DFT results

## Mn₃Co₄Ga (No. 123)
SevenNet-l3i5 (machine-learned potential) results
formation energy from the elements: -0.1 eV atom⁻¹

## TiMn₄Al (No. 216)
vdW-DF-cx results
volume: 12 Å³/atom

## Cs2LiCrH6 (P-3m1), spins alternating (0001) planes
r2SCAN results
maximum local spin moment: 3.017 μ_B
total energy with respect to the ferromagnetically initialized calculation: -0.52 meV per Cr atom

## BaSrScFeO₆ (No. 216), lattice parameters set to BaSrScTiO₆ values
r²SCAN+rVV10 results
net spin moment: 0.3 μB per atom

## 3R-AgInO₂, -1% biaxial strain parallel to (112̄0)
GAM results
electron effective mass: 0.26 m_e

## Cd₂HgZnS₄ (No. 6), -1.5% biaxial strain parallel to (001)
HSE06@PBE results
theoretical band gap Eg: 1.7 eV

## MgCdZn2Se2S2 (Cm)
TASK results
theoretical direct gap Eg,dir: 3.076 eV

## TlInS (No. 12)
HSE06 results
N(E) within ~0.2 eV of EF: 0.087 states/eV per atom

## zircon-type LaVO₄
EV93 results
electron effective mass: 1.34 m_e

## Sr2MnWO6 (P21/c), +2.4% biaxial strain in the (100) plane, other dimensions held
PBEsol results
remark: not the ground state
net spin moment: 0.5 μB per atom

## LaLuO₃ (No. 156)
r2SCAN results
C13: 88.39 GPa
C33: 154.4 GPa
C44: 74.09 GPa
Poisson's ratio (Voigt–Reuss–Hill average): 0.384
polycrystalline longitudinal elastic wave velocity vl: 4.703 km/s
shear sound speed (polycrystalline): 2.044 km/s

## HfIrAu (No. 63)
r2SCAN results
remark: doubtful
lattice parameter b: 8.896 Å

## Ba₂MnGa₂O₆ (No. 166)
SevenNet-l3i5 (machine-learned potential) results
remark: without LO-TO splitting
maximum zone-center phonon frequency (no LO-TO splitting): 712 cm^-1

## V₂CSb (No. 194)
PET-OMat-S (machine-learned potential) results
minimum optical phonon frequency ω_min at the Γ point (imaginary modes negative): 74.67 cm^-1

## HfTi2PdNi3P4 (Pm), at 4 GPa
MS-B86bl results
N(E) within ~0.4 eV of EF: 0.334 states/eV per atom

## HfV₂In (No. 123)
r2SCAN results
remark: not the ground state; doubtful
volume: 17 Å³/atom

## Sc3Ir2Mg3 (P-62m)
r²SCAN+SOC results
N(E) within ~0.2 eV of EF: 0.603 states/eV per atom

## AgAlTe2 (I-42d), +3% biaxial strain in the (100) plane, other dimensions held
r2SCAN results
mh* (harmonic average over directions): 0.325 m_e
energy difference ΔE with respect to the unstrained lattice: 16.37 meV/atom
⟨σ∥⟩ (tension positive): 2.670 GPa

## HfZr₃Sb₂P₂ (No. 156)
PBEsol results
B0: 126 GPa

## ZrWTi₂Si₄ (No. 47)
PET-OMat-S (machine-learned potential) results
remark: without LO-TO splitting
maximum zone-center phonon frequency (no LO-TO splitting): 383 cm^-1

## Hf₂ZrNbS₈ (No. 156), at 8 GPa
r²SCAN+D3(BJ) results
N(E) within ~0.4 eV of EF: 0.220 states/eV per atom

## La₂NiPtGa₄Al₈ (No. 139)
r2SCAN results
B0: 100 GPa

## Sc₄RhCu₂Pb (No. 166)
vdW-DF3-opt2 results
N(E) within ~0.2 eV of EF: 0.767 states/eV per atom

## Cd₃Be₅S₄Se₄ (No. 156), at 16 GPa
r2SCAN results
volume: 17 Å³/atom

## PdF2-type CoF₂, moments at tetrahedral angles
PBEsol results
remark: doubtful
total energy relative to the calculation initialised with parallel magnetic moments: 42.24 meV per Co atom

## W3CrO12 (I4mm), on the lattice of W3MoO12
SCAN results
remark: doubtful
extinction coefficient κ (λ = 589 nm): 1.264

## K₂CAs₂ (No. 139)
SCAN0 results
theoretical direct gap Eg,dir: 2.950 eV
median photon energy hν for optical transitions: 4.297 eV

## Hf₈Ni₄As₃P (No. 8)
PBEsol+DMFT results
maximum long-time d-shell magnetic moment in the paramagnetic phase: 0.056 μ_B
largest instantaneous d-shell moment m_inst: 1.053 μ_B
quasiparticle mass enhancement: 1.080

## Rb2CoF4 (I4/mmm), spins ferromagnetic
AM05 results
N(E) within ~0.4 eV of EF: 0.526 states/eV per atom
spin polarisation of the electronic states near the Fermi level: -99.56 %
maximum local spin moment: 2.664 μ_B

## PdPt₃In₄ (No. 229), uniaxially strained by +0.75% along [110]
r2SCAN results
N(E) within ~0.2 eV of EF: 0.308 states/eV per atom
energy difference ΔE with respect to the unstrained lattice: 0.183 meV/atom
σ_uniaxial (tensile > 0): 0.385 GPa

## LaCdIn (No. 186)
PET-MAD-S 1.6 (machine-learned potential) results
minimum optical phonon frequency ω_min at the Γ point (imaginary modes negative): 74.76 cm^-1

## Y₂Pt₄CdGa (No. 164)
LDA results
remark: doubtful: it includes the strain energy of another functional's geometry
formation energy from the elements: -0.9 eV atom⁻¹